r2SCAN on HSE06 geometries gives B on C's site next to B on C's site in 4H-SiC (space group P63mc) (4H polytype, charge +1, spin 1/2, on the quasi-cubic site of C and the quasi-cubic site of C, about C1 symmetry, nucleus: C with 4 Si at 1.88 to 1.90 Å, 3.24 Å from the atom with the most spin) (remark: probably depends on the cell's size) a net spin within the atom's Voronoi cell of 0.038 electrons. r2SCAN on HSE06 geometries gives N on Si's site next to interstitial O in diamond cubic Si (space group Fd-3m) (charge 0, spin 1/2, about C1 symmetry, nucleus: Si with 4 Si at 2.35 to 2.36 Å, 5.84 Å from the atom with the most spin) a net spin within the atom's Voronoi cell of 0.019 electrons.